First-principles data

formula, symmetry, system, functional, remark, "single-atom (Einstein) wavenumber (stiffest axis, with all other atoms held) [cm-1]", "single-atom (Einstein) wavenumber (middle axis, with all other atoms held) [cm-1]", "single-atom (Einstein) wavenumber (softest axis, with all other atoms held) [cm-1]"
α-quartz SiO2, -, "oxygen-oxygen pair (O_i–O_i), charge -2, C1 symmetry, atom: the other of the defect's two O, with 1 O and 1 Si as neighbours", DFT-r2SCAN, further local modes may be missing, 712, 610, 383
diamond cubic Si, Fd-3m, "In on Si's site next to interstitial F, charge 0, C1 but nearly Cs symmetry, atom: the defect's F, with 1 Si and 1 In as neighbours", DFT-r2SCAN, -, 649, 176, 111